Simulation summary

## titanyl nitrate (space group P2₁/m)
r2SCAN+U+rVV10 results
crystal density: 2.59 g/cm3

## BiAl3Te6 (space group C2)
r2SCAN+rVV10 results
enthalpy of formation: -0.38 eV/atom

## (100)-oriented TiPd₂O₆ surface (space group P4₂/mnm)
r2SCAN meta-GGA results
surface energy γ: 1.54 J m-2

## Y2Fe3Ru (space group R-3m), u: 5.0, double counting: fixed, bands: r2scan, kelvin: 600
r2SCAN+DMFT at 600 K with U = 5 eV and a fixed double counting, paramagnetic results
DMFT gap in the paramagnetic phase: 0.0 eV
largest persistent on-site moment along one axis in the paramagnetic DMFT solution: 1.30 Bohr magnetons
largest single-axis instantaneous local moment from dynamical mean-field theory: 2.18 Bohr magnetons

## NH4Cu2F5·NH3 (space group Cc)
HSE06 hybrid DFT results
average altermagnetic splitting ⟨ΔE⟩ from HSE06: 0.052 eV

## Pt5Si2 (space group I4/m)
the learned potential PET-MAD, at its own relaxed structure and not DFT's results
volume V after geometry optimisation with a machine-learned force field: 15.80 Å³/atom
ML-potential energy of formation for structures optimised with the same potential: -0.653 eV/atom
MLIP energy above competing phases (MLIP-relaxed structures): 5 meV per atom

## SmCsSe₂ (space group R3̄m)
r2SCAN+rVV10 results
remark: 4f moments left out
magnetization M: 0.00 μ_B/atom

## LiCrB₂O₆H₂ (space group C2/c)
r2SCAN+U results
enthalpy of formation: -2.17 eV/atom

## Sc6MnNi (space group P21/m)
r2SCAN meta-GGA results
magnetization M: 0.00 μ_B/atom

## TiHfCrO₇ (space group P1̄)
r2SCAN+rVV10 results
magnetization M: 0.00 μ_B/atom

## VAu₂Sb (space group I4/mcm)
r2SCAN+rVV10 results
largest atom-resolved magnetic moment: 2.14 Bohr magnetons
saturation magnetisation μ_0M_s: 0.00 T
Fermi-level spin polarization magnitude: 0.00 %

## SrAl3Ge2 (space group P4/nmm)
r2SCAN meta-GGA results
theoretical VBM–CBM gap: 0.00 eV

## CuTl₂LiSiTe₄ (space group C222)
r2SCAN+rVV10 results
crystal density: 6.70 g/cm3
energy relative to the most stable decomposition products: 55 meV per atom
crystal binding energy relative to isolated atoms: 3.13 eV/atom

## UZnCaO₅ (space group Pm)
r2SCAN meta-GGA results
magnetization M: 0.00 μ_B/atom

## TiCa₂O₄ (space group Pbam)
r2SCAN meta-GGA results
crystal density: 3.77 g/cm3
energy relative to the most stable decomposition products: 43 meV per atom
crystal binding energy relative to isolated atoms: 6.23 eV/atom

## CuPt₄Ir₂Mn₄Li (space group P4/mmm)
r2SCAN meta-GGA results
average volume per atom: 13.9 Å³/atom